Crystal	System	Method	Remark	Zn 2p3/2 core-level binding energy (CLBE, from the surface's pre-adsorption vacuum level, aligned to one measured peak) [eV]
clean (10-10) surface of wurtzite ZnO	surface Zn atom (bonded to 2 O, and to 2 Cl of the adsorbate; 1.3 Å above the adsorbate-free surface's top heavy atom) beside the adsorbed product of the step TiCl3* → TiCl2* + Cl* (earlier: TiCl4 dissociates at its bond to Cl), coverage 0.75 per nm²	r2SCAN ΔSCF on r2SCAN+rVV10 geometries	its lab check passed, but had no case like this; its calibration, in a metal, may not carry over; the product may have lower forms	1027.82
bare zinc-blende ZnS(110)	surface Zn atom (bonded to 3 S, and to O of the adsorbate; 0.3 Å below the adsorbate-free surface's top heavy atom) beside intact adsorbed MeOH, coverage 0.82 per nm²	r2SCAN ΔSCF on r2SCAN+rVV10 geometries	its lab check passed, but had no case like this; its calibration, in a metal, may not carry over	1027.15